formula & system & functional & remark & Ru 3d5/2 BE (vs. E$_{F}$, one-point calibration to experiment) [eV] & Ru 3d5/2 binding energy shift relative to the substrate peak [eV] \\
\hline
bare Ru(0001) & surface Ru atom (bonded to 9 Ru, and to In of the adsorbate; level with the adsorbate-free surface's top heavy atom; one of 3 alike) beside reacted InMe3 (split into CH3In (on Ru) and 2 × CH3 (on Ru)), coverage 0.99 per nm² & PBEsol ΔSCF on r²SCAN+rVV10 geometries & its lab check passed, but had no case like this; other products may be lower & 279.63 & -0.36 \\